First-principles data

When the reaction Ru(tmm)(CO)3 → Ru(tmm)(CO)2* + CO (Ru(tmm)(CO)3 = tricarbonyl(trimethylenemethane)ruthenium) at a full inhibitor layer of (dimethylamino)trimethylsilane (bound by SiMe3(NMe2) → SiC3H9* + C2H6N*; 0.7 per nm²) on dried amorphous SiO2, with strained, exposed Si and 1.4 free OH per nm² (1.45 nm² cell) is calculated with r²SCAN+rVV10 (remark: one patch of a glass that a learned potential made; the slab has a lower form), the reacting Ru-O distance at the transition state is 2.71 Å and the reacting Ru-C distance at the transition state is 2.69 Å.